Computed values

| Compound | Symmetry | Case | Theory | Remark | Result |
|---|---|---|---|---|---|
| C2Ga2Mo3V | #156 | neutral Ga_V, periodic cell with 32 atoms | HSEsol | - | near-Fermi-level density of states (DOS, window half-width ≈ 0.4 eV) 0.418 states/eV per atom |
| Nb10Si7 | #162 | neutral Nb_i, periodic cell with 34 atoms | r²SCAN-L | doubtful: the average over energy may be far from the value at the Fermi level itself, and can even change the other way | near-Fermi-level density of states (DOS, window half-width ≈ 0.4 eV) 0.513 states/eV per atom |
| Mo5TaTi2 | #69 | - | HSE | - | near-Fermi-level density of states (DOS, window half-width ≈ 0.4 eV) 0.787 states/eV per atom |
| InPb3Zr5 | #193 | - | optPBE-vdW | - | near-Fermi-level density of states (DOS, window half-width ≈ 0.4 eV) 0.709 states/eV per atom |
| Pt3Ni4Al7 | P4/mmm | Ga substituting for Al (site 4 of 4), 14.3% Ga | GGA-PBEsol | - | near-Fermi-level density of states (DOS, window half-width ≈ 0.4 eV) 0.416 states/eV per atom |
| Ag2Au5Mg | #12 | neutral V_Mg, periodic cell with 32 atoms | HSE | - | near-Fermi-level density of states (DOS, window half-width ≈ 0.4 eV) 0.254 states/eV per atom |
| LaRu2Si2Y | #99 | - | DFT-LDA | - | near-Fermi-level density of states (DOS, window half-width ≈ 0.4 eV) 0.661 states/eV per atom |
| CaNi2O5 | #63 | Cu_Ni, 25% Cu-doped | r²SCAN | not the ground state | near-Fermi-level density of states (DOS, window half-width ≈ 0.4 eV) 0.287 states/eV per atom; spin polarization around the Fermi energy -6.04 %; highest spin moment of any atom 1.236 μ_B |